1. amorphous SiO2 film surface with an areal OH density of 4.1/nm², phenylphosphonic acid adsorbed, 1.45 nm² slab cell, gas phase at 10 Pa: transition-state theory on HSE06-D3(BJ)//r2SCAN+rVV10 (remark: not checked against measurements; one patch of a glass that a learned potential made; the slab has a lower form) log10 of the fractional coverage of physisorbed or chemisorbed intact molecules in equilibrium with the gas at 250 °C, not counting reactions 0.0
2. OSG network (SiCOH) of composition Si32C16O48H32 whose bridging units are 25% CH2, one Ne atom, at the diffusion bottleneck of one supercell, ring containing 9 Si, 3 C and 6 O, centred 1 Å from the nearest atom of the undistorted network, closest approach Ne···H 2.08 Å: transition-state theory on r2SCAN+rVV10 (remark: not checked against measurements; the glass is a bond-switching model; uncertain by an order of magnitude or more; a real film may be far more permeable) decimal logarithm of the permeability P (mol m⁻¹ s⁻¹ Pa⁻¹) of that simulation cell in the dilute-gas limit at 25 °C -21.4, decimal logarithm of the permeability P (mol m⁻¹ s⁻¹ Pa⁻¹) of that simulation cell in the dilute-gas limit at 200 °C -18.6, decimal logarithm of the permeability P (mol m⁻¹ s⁻¹ Pa⁻¹) of that simulation cell in the dilute-gas limit at 400 °C -17.1
3. w-MgS with a 180° domain wall on (11-20), inversion domain boundary running along the armchair direction: LDA on r2SCAN+rVV10 geometries (remark: not checked against measurements) domain-wall energy 104.3 mJ/m², Peierls energy barrier for one-step translation of the whole domain wall 99.5 mJ/m²
4. *CH3CH2CHC → *CH3CHCHC + *H on theta-CuAl2(001) (Al-terminated): rev-vdW-DF2 (remark: not checked against measurements) ΔrE for separately adsorbed species 0.21 eV
5. In(NMe2)3 adsorbed on hydroxylated β-Ga2O3(010), with 5.8 terminal OH and 5.8 bridging OH per nm², non-dissociative adsorption, θ = 0.73 nm⁻²: RPBE-D3//r2SCAN+rVV10 (remark: not checked against measurements; counts from the monomer, though the vapour can be largely dimers; at best metastable, as a reacted form is lower in r2SCAN+rVV10; a bond of the surface opens) Ead (negative values indicate attraction to the surface) -1.98 eV
6. atomic S on the Mo(110) surface, 1.8 S atoms/nm², most stable site: RPBE on rescaled rev-vdW-DF2 geometries (remark: the same calculation in rev-vdW-DF2 missed its lab check on pure metals) S adsorption energy E_ads referenced to gas-phase H2S minus H2 (negative values are exothermic) -2.60 eV
7. wurtzite GaN containing 8.33 at.% yttrium relative to total cations, (0001)-oriented film at -1% biaxial strain, single Ga44Y4N48 special quasirandom structure, monodomain: r2SCAN+rVV10 (remark: not checked against measurements) second-order elastic constant C11 335 GPa, second-order elastic constant C12 149 GPa, second-order elastic constant C13 115 GPa, second-order elastic constant C33 350 GPa, second-order elastic constant C44 83 GPa
8. otherwise H-covered Si(001)-2×1, reaction PH3(g) → PH2* + H* (dissociative adsorption) at the two atoms of one dimer (bare Si and bare Si), 2.36 nm² cell: transition-state theory on HSE06-D3(BJ)//r2SCAN+rVV10 with a CCSD(T) cluster correction (remark: r2SCAN+rVV10 missed its lab check on barriers) log10(k/s⁻¹) from the adsorbed state at 800 °C 9.2, log10(k/s⁻¹) from the adsorbed state at 1000 °C 9.8
9. dissociative ionization of gas-phase SnH2(C2H4) by electron impact to give SnH(C2H4)⁺ + H + 2e⁻: PBE0-D3(BJ)//ωB97X-D3(BJ) (remark: not checked against measurements) thermochemical reaction threshold ΔE(0 K) 9.11 eV
10. amorphous InGaZnO4 with a low mass density of 5.53 g cm⁻³, Zn atom (bonded to 4 O; 2.80 Å from the defect) at an O vacancy holding two H (charge 0; as two H on metals; the missing O was bonded to 4 In; nearest metals In at 2.1 Å, In at 2.3 Å, In at 2.3 Å, In at 2.5 Å and Zn at 3.5 Å): r2SCAN (remark: such values missed their lab check; a learned potential made the glass; the structure isn't a minimum in HSE06) ⁶⁷Zn C_Q 11.8 MHz, EFG asymmetry parameter η 0.68
11. Ir-site Si at the [1-10] symmetric tilt Σ3 (111) grain boundary in CsCl-type IrAl, solute concentration at the boundary of 1 atom/0.62 nm²: RPBE (remark: not checked against measurements) lowest segregation energy, referenced to a substitutional site in bulk IrAl (negative values favour segregation) -2.07 eV
12. hydroxylated monoclinic ZrO2(-111), with 4.5 bridging OH per nm², reaction O-H* + Ru(EtCp)2 → O-Ru(EtCp)* + EtCpH (Ru(EtCp)2 = bis(ethylcyclopentadienyl)ruthenium) at a full inhibitor layer of ethanol (bound by EtOH + OH* → C2H5O* + H2O; 4.5 per nm²), less one molecule per cell,, 1.33 nm² cell, gas at 10 Pa: transition-state theory on optB88-vdW//r2SCAN+rVV10 (remark: not checked against measurements; with estimated vibrations) Ea(from adsorbed state, 250 °C) in the Arrhenius rate law 2.17 eV, log10(k/s⁻¹) from the adsorbed state at 250 °C -8.4, log10 of the back-reaction rate constant in s⁻¹ at 250 °C 7.9, activation energy from the local Arrhenius slope for gaseous product desorption at 250 °C 1.12 eV, log10 of the rate coefficient for desorption of the gaseous product in s⁻¹ at 250 °C 9.2, log10 of the fraction of impinging molecules that react at 250 °C -17.6
13. aqueous conversion of [Ta(C4H2O4)(OH)3(H2O)] (octahedral, singlet, ligand bound by 2 carboxyl O) to [Ta(C4H2O4)(OH)3(H2O)2] (octahedral, singlet, ligand bound by 1 carboxyl O), balanced by liquid water; ligand, in any protonation state: maleate: r2SCAN-D4/SMD//B3LYP-D4 with no outer waters (remark: not checked against measurements) standard ΔG at 25 °C 11.5 kJ/mol
14. clean W(110), reaction HfCl4 → HfCl3* + Cl* at a full inhibitor layer of butylamine (bound by BuNH2 → C4H10N* + ½ H2; 6.1 per nm²), less one molecule per cell,, slab cell with a surface area of 1.48 nm²: optB88-vdW//r2SCAN+rVV10 (remark: not checked against measurements; the inhibitors move aside, over an unknown barrier) reaction energy with the products still adsorbed, referenced to the separated reactants 0.51 eV
15. RhSi (No. 62), interstitial O atom (O_i), lowest-energy site, O coordinated by 3 Si and 1 Rh: r2SCAN Bader charge on O -1.65 e, O Bader volume 9.7 Å³
16. Ti-site co-substituted α-PbO2-type TiO2 (4 Al + 4 Sb, 8-f.u. cell), minimum-energy configuration among those examined, at zero applied stress: LDA (remark: the same calculation in r2SCAN+rVV10 missed its lab check; these methods wrongly put other TiO2 phases below rutile; the α-PbO2-type cell's phonons weren't tested) relative phase energy E − E(rutile) 1.5 meV per formula unit